When the reaction Hf(NMe2)4 → Hf(NMe2)3* + NMe2* (Hf(NMe2)4 = tetrakis(dimethylamido)hafnium) at a full inhibitor layer of ethanol (bound by EtOH + OH* → C2H5O* + H2O; 5.6 per nm²) on OH-covered Cu2O(100) (5.6 bridging OH per nm²), a model for native Cu oxide (1.43 nm² supercell, gas pressure 10 Pa) is calculated with transition-state theory on rev-vdW-DF2//r2SCAN+rVV10 (remark: not checked against measurements; a surface atom is drawn up, over an unknown barrier; from a constrained structure, not a true saddle; with estimated vibrations), the log10(k/s⁻¹) from the adsorbed state at 250 °C is -32.5.
We ran transition-state theory on optB88-vdW//r2SCAN+rVV10 on the reaction Mo(CO)6 → MoC6O6(NH2)* (in which the surface's Si-N bond parts, with what it took from the surface in brackets) at a full inhibitor layer of acetylacetone (enol) (bound by Hacac + NH2* → C5H7O2* + NH3; 3.4 per nm²), less one molecule per cell, on amorphous Si3N4 with 4.3 NH2 and 4.3 NH per 100 Å² of surface (1.16 nm² supercell, gas pressure 10 Pa) (remark: not checked against measurements; an unconfirmed saddle; its edge-sharing tetrahedra may be unusually reactive; one patch of a glass that a learned potential made; the slab has a lower form; with estimated vibrations) and found that its log10(k/s⁻¹) from the adsorbed state at 250 °C is -3.9.
We ran transition-state theory on optB88-vdW//r2SCAN+rVV10 on the reaction Ru(acac)2(CO)2 → Ru(acac)2(CO)* + CO (Ru(acac)2(CO)2 = bis(acetylacetonato)dicarbonylruthenium) at a full inhibitor layer of bis(dimethylamino)dimethylsilane (bound by SiMe2(NMe2)2 + H* → SiC4H12N* + C2H7N; 2.1 per nm²), less one molecule per cell, on amorphous SiO2 with 4.1 OH/nm² (1.45 nm² supercell, gas pressure 10 Pa) (remark: not checked against measurements; an unconfirmed saddle; one patch of a glass that a learned potential made; the reference layer relaxed to a lower form; the slab has a lower form; with estimated vibrations) and found that its log10(k/s⁻¹) from the adsorbed state at 250 °C is -12.1.
When the reaction [C4H9S]* + SiH3(NiPr2) → NiPr2* + [C4H9S]SiH3 (SiH3(NiPr2) = (diisopropylamino)silane) at a full inhibitor layer of butanethiol (bound by BuSH → C4H9S* + ½ H2; 6.1 per nm²) on Cu (111), bare (1.48 nm² supercell, gas pressure 10 Pa) is calculated with transition-state theory on rev-vdW-DF2//r2SCAN+rVV10 (remark: not checked against measurements; a surface atom is drawn up, over an unknown barrier; an inhibitor lifts off the surface, over an unknown barrier; from a constrained structure, not a true saddle; with estimated vibrations), the log10(k/s⁻¹) from the adsorbed state at 250 °C is -20.3.
When the reaction [C4H9S]* + Hf(NEtMe)4 → NEtMe* + [C4H9S]Hf(NEtMe)3 (Hf(NEtMe)4 = tetrakis(ethylmethylamido)hafnium) at a full inhibitor layer of butanethiol (bound by BuSH + OH* → C4H9S* + H2O; 3.3 per nm²), less one molecule per cell, on amorphous HfO2 with 6.7 OH per nm² (1.19 nm² cell, gas at 10 Pa) is calculated with transition-state theory on ωB97M-V//r2SCAN+rVV10 (remark: not checked against measurements; an unconfirmed saddle; one patch of a glass that a learned potential made; with estimated vibrations), the log10(k/s⁻¹) from the adsorbed state at 250 °C is -3.4.
We ran transition-state theory on optB88-vdW//r2SCAN+rVV10 on the reaction O-H* + RuO4 → O* and (RuO4·H)* on amorphous WO3 with 4.1 OH/nm² (model of the native oxide on W) (1.46 nm² supercell, gas pressure 10 Pa) (remark: r2SCAN+rVV10 missed its lab check on sticking probabilities; one patch of a glass that a learned potential made; with estimated vibrations) and found that its log10(k/s⁻¹) from the adsorbed state at 250 °C is -0.3.
We ran transition-state theory on optB88-vdW//r2SCAN+rVV10 on the reaction Mo(MeCp)(CO)2(NO) → Mo(MeCp)(CO)(NO)* + CO (Mo(MeCp)(CO)2(NO) = dicarbonyl(methylcyclopentadienyl)(nitrosyl)molybdenum) at a full inhibitor layer of bis(dimethylamino)dimethylsilane (bound by SiMe2(NMe2)2 + H* → SiC4H12N* + C2H7N; 1.8 per nm²) on amorphous Al2O3 with 7.2 OH/nm² (1.11 nm² supercell, gas pressure 10 Pa) (remark: not checked against measurements; an unconfirmed saddle; one patch of a glass that a learned potential made; the slab has a lower form; with estimated vibrations) and found that its log10(k/s⁻¹) from the adsorbed state at 250 °C is -8.3.
We ran transition-state theory on optB88-vdW//r2SCAN+rVV10 on the reaction [C4H7O]* + Ru(EtCp)2 → EtCp* + [C4H7O]Ru(EtCp)* (Ru(EtCp)2 = bis(ethylcyclopentadienyl)ruthenium) at a full inhibitor layer of butanal (bound by butanal → C4H7O* + ½ H2; 5.9 per nm²) on Mo (110), bare (1.54 nm² supercell, gas pressure 10 Pa) (remark: not checked against measurements; from a constrained structure, not a true saddle; with estimated vibrations) and found that its log10(k/s⁻¹) from the adsorbed state at 250 °C is -66.7.